First-principles data

| Compound | Case | Functional | Remark | Result |
|---|---|---|---|---|
| gaseous TiCl(NH3)⁻ | triplet, anion of: amminechlorotitanium | ωB97X-D3(BJ) | - | zero-point energy EZP 1.002 eV; lowest vibrational frequency in the harmonic approximation 73 cm-1; highest harmonic vibrational frequency 3449 cm-1 |
| gaseous GeH3(CF3)⁻ | doublet, anion of: (trifluoromethyl)germane | ωB97X-D3(BJ) | the ion is at best metastable | zero-point energy EZP 0.883 eV; lowest vibrational frequency in the harmonic approximation 78 cm-1; highest harmonic vibrational frequency 1997 cm-1 |
| gaseous butyrolactone | name: γ-butyrolactone | ωB97X-D3(BJ) | - | zero-point energy EZP 2.711 eV |
| gaseous MoMeF4⁻ | triplet, anion of: tetrafluoro(methyl)molybdenum | ωB97X-D3(BJ) | - | zero-point energy EZP 1.177 eV |